Calculated properties

At the hybrid DFT (HSE06) level, a (010)-oriented surface of Sr2ScNbO6 (space group P2_1/c, No. 14) (11.4-Å-thick slab) shows a conduction band minimum below the vacuum level of 2.27 eV.
At the DFT (r2SCAN) level, a (010)-oriented surface of GaAlN2 (space group Pna2_1, No. 33) (9.4-Å-thick slab) shows a conduction band minimum below the vacuum level of 3.16 eV.
At the LAK level, the (001) surface of Li9BiSb2 (space group Immm) (13.9 Å film) shows a conduction band minimum below the vacuum level of 2.66 eV.
According to rMS-RPBEl, a (010)-oriented surface of RbGaP (space group C2/m, No. 12) (4.0-Å-thick slab) has a conduction band minimum below the vacuum level of 1.14 eV.
According to HISS, a (11-20)-oriented surface of LuBiO3 (space group R3c, No. 161) (8.8-Å-thick slab) has a conduction band minimum below the vacuum level of 2.94 eV.
According to DFT (r2SCAN), a (001)-oriented surface of ScAgSe2 (space group P2_12_12_1, No. 19) (6.5-Å-thick slab) has a conduction band minimum below the vacuum level of 4.29 eV.
According to DFT-PBEsol, a (11-20)-oriented surface of Mg3N2 (space group R-3c, No. 167) (10.8-Å-thick slab) has a conduction band minimum below the vacuum level of 2.47 eV.
At the DFT (LDA) level, a 2D form of InSb2S4F shows a conduction band minimum below the vacuum level of 4.48 eV.